Computed values

* Na3Ba2SrAsSb2 (Amm2): PET-MAD-S 1.6 (machine-learned potential) Hill-averaged shear modulus GH 20.98 GPa, VRH Young's modulus 50.79 GPa, Γ-point frequency of the computational cell's topmost phonon branch 189.4 1/cm, mixing enthalpy with respect to P-62m Na3Ba3AsSb2 and P-62m Na3Sr3AsSb2 0.815 meV/atom, Poisson's ratio (Hill) 0.210, vL (polycrystal) 3.675 km s⁻¹
* tetragonal AlGaSb2 (I-42d): r2SCAN length of lattice vector a 6.162 Å, c-axis length 12.29 Å
* monoclinic GaIn3Se2S2 (Cm): TASK computed largest energy gap near the Fermi level 2.122 eV, computed HOMO-LUMO gap 2.122 eV
* orthorhombic RbK2Cs3S6 (Imm2): HSE06 computed band gap 2.8 eV
* trigonal Y2BaS3 (P-3m1), Sc_Y, substituted fraction x = 1/8: r2SCAN+SOC (remark: doubtful: it includes the strain energy of another functional's geometry) substitutional energy 0.6 eV
* tetragonal InRu3Ta2 (P4/mmm), neutral v_Ta, simulation box of 24 atoms: HSE06 near-Fermi-level density of states (DOS, window half-width ≈ 0.4 eV) 0.113 states/eV per atom
* Mg3Cd3S4Te2 (Pm), neutral Mg vacancy (site 1 of 3), 24-atom cell: PBEsol (remark: doubtful: the moment doesn't fit the electron count, so bands are partly filled on this k-mesh) computed largest energy gap near the Fermi level 1.147 eV, computed HOMO-LUMO gap 0.000 eV
* tetragonal NiRh5Ir4 (P4/mmm), (110)-oriented surface, 5.7 Å thin film: HSE06 (remark: doubtful: it includes the strain energy of another functional's geometry) surface energy 2.8 J/m²
* monoclinic V5Nb5Ta2 (P2/m): PET-OMAD-S (machine-learned potential) volume per atom 16 Å³/atom
* orthorhombic MoV2Ti3 (Cmmm): HSE06 (remark: not the ground state; doubtful) near-Fermi-level density of states (DOS, window half-width ≈ 0.4 eV) 0.818 states/eV per atom
* trigonal In3La9N2 (P-3m1), O_N, substituted fraction x = 1/4: HSE06 substitutional energy -2.6 eV
* trigonal RhIrBaO6 (P312), neutral O_i, simulation box of 27 atoms: r2SCAN near-Fermi-level density of states (DOS, window half-width ≈ 0.4 eV) 0.572 states/eV per atom